Simulation summary

HSE predicts that the F_i–F_i complex in wurtzite gallium(III) nitride [P63mc] (charge -1, spin 1/2, about Cs symmetry, nucleus: Ga with 4 N at 1.92 to 1.95 Å, 4.02 Å from the atom with the most spin, mean of 2 alike) (remark: the isotropic part lacks core polarization) has a ⁶⁹Ga isotropic hyperfine coupling of -3.39 MHz and a dipolar hyperfine coupling T(⁶⁹Ga) (A∥ = A_iso + 2T) of 0.96 MHz.
DD-PBE0 on HSE06 geometries predicts that a Cu_Ga center in β-gallium(III) oxide (charge 0, spin 1, on the Ga site with 6 O at a mean 2.00 Å, about Cs symmetry, nucleus: Ga with 6 O at 1.94 to 2.08 Å, 3.04 Å from the atom with the most spin, mean of 2 alike) (remark: the isotropic part lacks core polarization) has a ⁶⁹Ga isotropic hyperfine coupling of -16.9 MHz and a dipolar hyperfine coupling T(⁶⁹Ga) (A∥ = A_iso + 2T) of 0.41 MHz.